{"compound": "ZrCoGa5", "space_group": "P4/mmm", "method": "r2SCAN meta-GGA", "zirconium 4d density of states at the Fermi energy per eV per zirconium atom": 0.54, "cobalt 3d density of states at the Fermi energy per eV per cobalt atom": 0.55, "gallium 4s density of states at the Fermi energy per eV per gallium atom": 0.044, "gallium 4p density of states at the Fermi energy per eV per gallium atom": 0.16}
{"compound": "NaCmNb₄O₁₂", "space_group": "I4/mmm", "method": "r2SCAN meta-GGA", "electric field gradient Vzz at Na [×10²¹ V/m²]": 0.05, "asymmetry parameter of the electric field gradient at Na": 0.00, "magnitude of e²qQ/h at the Na site [MHz]": 0.126, "highest nuclear quadrupole resonance frequency of sodium [MHz]": 0.063, "electric field gradient Vzz at Nb [×10²¹ V/m²]": 3.50, "asymmetry parameter of the electric field gradient at Nb": 0.45}
{"compound": "intermetallic RhSnBi", "space_group": "F4̄3m", "method": "r2SCAN meta-GGA", "n(Rh 4d) per atom summed over filled states": 8.5, "Rh 4d-band center vs. EF (occupied states) [eV]": -2.52, "n(Sn 5s) per atom summed over filled states": 1.5, "Sn 5s-band center vs. EF (occupied states) [eV]": -7.48, "n(Sn 5p) per atom summed over filled states": 2.4, "Sn 5p-band center vs. EF (occupied states) [eV]": -3.43}
{"compound": "Sc₆P₃TeS₂", "space_group": "C2/m", "method": "r2SCAN meta-GGA", "ε″ (interband, 3 eV)": 8.3, "ε″ (interband, 5 eV)": 8.8}
{"compound": "intermetallic Mg₂Ag₆Ga", "space_group": "P4₂/mnm", "method": "r2SCAN meta-GGA", "mean Bader atomic volume of magnesium [Å³]": 6.0, "mean Bader atomic volume of silver [Å³]": 21.0, "mean Bader atomic volume of gallium [Å³]": 16.9}
{"compound": "intermetallic Nb₂Ga₃Al₄", "space_group": "C2/m", "method": "r2SCAN meta-GGA", "stiffness matrix element C46 [GPa]": -11.7}
{"compound": "SrCa2B18", "space_group": "P4/mmm", "method": "r2SCAN meta-GGA", "closest B–B contact distance [Å]": 1.67, "first-neighbor distance r(Ca–B) [Å]": 3.05, "first-neighbor distance r(Sr–B) [Å]": 3.06}
{"compound": "strontium copper zinc phosphide Sr₂CuZn₂P₃", "space_group": "P6₃/mmc", "method": "r2SCAN meta-GGA", "energy spacing of the two uppermost valence bands [eV]": 0.00}